First-principles data

wurtzite CdSe [P63mc], interstitial Cr by HSE (remark: a lower state may be missing; this method missed its lab check on levels) -> zero phonon line (hole capture at charge +1) 0.87 eV, relaxation energy (hole capture at charge +1) 0.53 eV, mean phonon energy (hole capture at charge +1) 16 meV, lower bound on the Huang Rhys factor (hole capture at charge +1) 33.0, classical barrier to nonradiative capture (hole capture at charge +1) 0.05 eV
isolated Li atom on defective free-standing ML 1T-HfSe2 (one V_Se, upper Se sublayer), where it lands from above, in a periodic sheet of 47 atoms by HSE06+rVV10 on r2SCAN+rVV10 geometries (remark: the spin state depends on the k-mesh) -> highest filled level relative to the vacuum (on the atom's side) -4.71 eV, lowest empty level relative to the vacuum (on the atom's side) -4.45 eV
amorphous In-Ga oxide (In:Ga = 2:1), O atom (bonded to 2 In and 2 Ga at 1.83 to 2.62 Å), defect-free, quenched sample 1 by LAK on r2SCAN geometries (remark: such values missed their lab check; a learned potential made the glass) -> quadrupole coupling C_Q of ¹⁷O 4.02 MHz
Cl replacing Si at a (111) twin boundary in NiSi (MnP-type), 0.88 solute atoms per nm² by PBEsol + Landauer transport (remark: the same calculation in r2SCAN missed its lab check on pure metals' clean boundaries; may not be converged) -> specific resistance added to the clean boundary's 0.16 fΩ m², specific resistance 1.63 fΩ m², mean electron reflection probability 50.4 %, Landauer conductance per area 0.3082 ×10¹⁵ S/m²
gas-phase dissociative electron attachment e⁻ + SiMe(OSiH3) → SiMe⁻ + SiH3O by PBE0-D3(BJ)//ωB97X-D3(BJ) (remark: not checked against measurements) -> thermochemical threshold energy at 0 K 4.27 eV
reaction TaCp(CO)4* + H* → Ta(CO)4* + CpH* on Si-terminated TaSi2(10-12) by harmonic transition-state theory on RPBE//rev-vdW-DF2 (remark: the surface itself rearranges; a lower path, on which other bonds change too, may exist; DFT didn't follow the whole path) -> log10 of the forward rate constant in s⁻¹ (200 °C, per site at unit coverages) -0.9, log10 of the forward rate constant in s⁻¹ (300 °C, per site at unit coverages) 1.6, log10 of the forward rate constant in s⁻¹ (400 °C, per site at unit coverages) 3.4, log10 of the backward rate constant in s⁻¹ (300 °C, per site at unit coverages) -6.4
180° (010) wall between ferroelectric domains of Pca21 orthorhombic ZrO2, with the tetragonal pattern kept and the polar layers in register by r²SCAN (remark: not checked against measurements; the cell's two walls differ) -> wall energy 296 mJ/m², barrier for the whole wall to move one step (with oxygen staying in its cation tetrahedron) 18.9 mJ/m²
HfO2(-111) (monoclinic, fluorinated, F coverage 18.3 nm⁻²), I atom (bonded to Hf of the surface) of reacted HfI4 (split into HfI3 (on F) and I (on Hf)), coverage 0.76 per nm² by HSE06 ΔSCF on r2SCAN+rVV10 geometries (remark: not checked against measurements; the surface is metastable, as it has a lower form; other products may be lower) -> core-level I 3d5/2 binding-energy shift (relative to I bonded to Hf in gaseous HfI4) -1.11 eV